According to DFT-r2SCAN, bismuth incorporated on the tin sublattice (site 2 of 2) in CaLaRu2Sn2 in #99 (substitution level 1/8) has a substitutional energy of 0.29 eV. According to MS1, iron incorporated on the iridium sublattice in D019 WIr3 (substitution level 1/18) (remark: doubtful: it includes the strain energy of another functional's geometry) has a substitutional energy of 0.20 eV.